Computed values

ZrO2(-111) (monoclinic, hydroxylated, bridging OH at 4.5 nm⁻²), surface Zr atom (bonded to 6 O, and to O of the adsorbate; 1.6 Å below the adsorbate-free surface's top heavy atom) beside reacted BuPO3H2 (split into C4H10O3P (on Zr) and H (on O)), coverage 0.75 per nm² | r2SCAN+rVV10 (remark: other products may be lower) | smallest bond length d(Zr–O) 2.01 Å | length of the longest zirconium–oxygen bond 2.30 Å | d(Zr–O_ads) 2.52 Å